DFT results

formula; method; a [Å]; length of lattice vector b [Å]; length of lattice vector c [Å]
orthorhombic Al2W3O12; optB86b-vdW; 12.590; 9.108; 9.182